{"compound": "Er2PdGa3", "space_group": "Cm", "system": "(20-1) surface", "method": "r2SCAN", "molecular N2 adsorption energy (DFT, r2SCAN) [eV]": -0.61}
{"compound": "Al2La4O9", "space_group": "#14", "method": "HSE06", "calculated Eg (direct) [eV]": 5.77, "calculated Eg (with SOC) [eV]": 5.74, "density [g cm⁻³]": 5.30, "formation energy ΔEcp relative to the most competing phases [meV per atom]": -7}
{"compound": "Dy12Ge5S28", "space_group": "#1", "method": "HSE06", "remark": "4f levels left out", "calculated band-gap energy [eV]": 1.91}
{"compound": "Sb2Te2S", "space_group": "#166", "method": "evGW0 from r2SCAN", "Eg^dir (evGW₀) [eV]": 0.51}
{"compound": "Cu2VO7P", "space_group": "#8", "method": "r2SCAN+U+rVV10", "ΔHf [eV atom⁻¹]": -1.82}
{"compound": "stannite HgCu2GeS4", "method": "r2SCAN+rVV10, for its lowest face", "E_surf [J/m^2]": 0.53, "E_vac − E_VBM for this surface [eV]": 5.10}
{"compound": "PtYGe", "space_group": "#62", "method": "r2SCAN", "density [g cm⁻³]": 10.19, "formation energy ΔEcp relative to the most competing phases [meV per atom]": -82, "cohesion energy [eV atom⁻¹]": 5.79, "DOS at EF [per eV per atom]": 0.39}
{"compound": "Ga7LuLa24O48", "space_group": "#8", "method": "r2SCANh", "ΔHf [eV atom⁻¹]": -3.41}
{"compound": "cuprite Cu2O(221) surface", "method": "r2SCAN", "surface formation energy [J/m^2]": 0.86}
{"compound": "Mg2BaCl6", "space_group": "#162", "method": "r2SCAN+rVV10", "shear modulus [GPa]": 13, "E-modulus [GPa]": 35}
{"compound": "Ga16Mo7O48S", "space_group": "#69", "method": "r2SCANh", "magnetic moment [μB per atom]": 0.00}
{"compound": "Ni2LaP2(103) surface", "space_group": "#139", "method": "RPBE", "remark": "on (103), next to La and Ni", "DFT-RPBE H2 dissociation barrier starting from the gas-phase molecule [eV]": 0.62, "RPBE transition-state energy for H2 dissociation [eV]": 0.62}
{"compound": "Rh3YC", "space_group": "#221", "method": "r2SCAN", "density [g cm⁻³]": 9.51, "formation energy ΔEcp relative to the most competing phases [meV per atom]": 8, "cohesion energy [eV atom⁻¹]": 6.16, "DOS at EF [per eV per atom]": 0.09}
{"compound": "Mo7CrS16", "space_group": "#187", "method": "r2SCAN+rVV10", "bulk modulus B0 [GPa]": 55}
{"compound": "B20 AlPt", "method": "r2SCAN", "volume [A^3/atom]": 14.5}
{"compound": "ScTaOs2", "space_group": "Fm-3m", "system": "(331) surface", "method": "r2SCAN", "surface formation energy [J/m^2]": 3.06}
{"compound": "NiFe4(011) surface", "space_group": "#69", "method": "r2SCAN", "surface formation energy [J/m^2]": 2.46}
{"compound": "Al2Ge2O7", "space_group": "C2/c", "system": "interstitial Ni", "method": "r2SCAN, against HSE06's band edges", "EC − ED [eV]": 1.25, "deepest defect transition level, from the nearer of the VBM and CBM [eV]": 1.95}
{"compound": "Ga2Sr3As4", "space_group": "#15", "method": "r2SCAN+rVV10", "ΔHf [eV atom⁻¹]": -1.06}
{"compound": "Zr3GeSi", "space_group": "#65", "method": "r2SCAN", "shear modulus [GPa]": 90, "E-modulus [GPa]": 220}
{"compound": "Bi4TeS5", "space_group": "#12", "method": "r2SCAN+rVV10", "equilibrium crystal shape (ECS) elongation": 1.08, "flatness of the minimum-surface-energy crystal shape": 1.43, "surface area fraction of the dominant form on the equilibrium crystal shape [%]": 25, "area-weighted mean surface energy from the Wulff construction [J/m^2]": 0.30, "energy of formation for a particle 5 nanometres in size [eV atom⁻¹]": -0.216, "Wulff shape sphericity Ψ": 0.90}
{"compound": "MgCu2O3(011) surface", "space_group": "#59", "method": "r2SCAN", "remark": "may be polar", "surface formation energy [J/m^2]": 0.93}
{"compound": "W3NbNa2K2O12", "space_group": "#25", "method": "r2SCAN", "volume [A^3/atom]": 12.0}
{"compound": "Zn2SiO4", "space_group": "R-3", "method": "DD-r2SCANH with spin-orbit coupling", "calculated band-gap energy [eV]": 6.74, "measured": "band gap = 5.4 eV (willemite)"}
{"compound": "Pt3PrB(111) surface", "space_group": "#99", "method": "BEEF-vdW, on RPBE's structures", "ΔE_ads of O* (DFT, BEEF-vdW) [eV]": -0.80, "BEEF-vdW-computed energy of adsorption for OOH [eV]": 2.58, "oxygen adsorption energy minus OOH adsorption energy calculated with the BEEF-vdW functional [eV]": -3.38}
{"compound": "Sn2RuMg", "space_group": "#225", "method": "r2SCAN", "density [g cm⁻³]": 8.05, "cohesion energy [eV atom⁻¹]": 3.52, "DOS at EF [per eV per atom]": 0.424}
{"compound": "hafnon (HfSiO4)", "method": "r2SCAN+rVV10", "density [g cm⁻³]": 6.99, "formation energy ΔEcp relative to the most competing phases [meV per atom]": -50, "cohesion energy [eV atom⁻¹]": 7.33, "measured": "density = 6.97 g/cm³ (zircon type (hafnon), synthetic)"}
{"compound": "Ga3IrTi2(10-10) surface", "space_group": "#194", "method": "the study of adsorption in HSE06 (starting from r2SCAN's structures)", "HSE06-calculated chlorine adsorption energy ΔE_Cl [eV]": -2.018}
{"compound": "Ni27Si36N", "space_group": "#8", "system": "nonmagnetic calculation", "method": "r2SCAN", "ΔHf [eV atom⁻¹]": -0.37}
{"compound": "Cd15Hg16SrO32", "space_group": "#12", "method": "r2SCANh", "ΔHf [eV atom⁻¹]": -0.89}
{"compound": "Ti32ON32", "space_group": "#215", "system": "nonmagnetic calculation", "method": "r2SCAN", "density [g cm⁻³]": 5.36, "cohesion energy [eV atom⁻¹]": 6.59, "DOS at EF [per eV per atom]": 0.412}
{"compound": "Cu3CaO4", "space_group": "#223", "method": "r2SCAN+U", "ΔHf [eV atom⁻¹]": -1.45}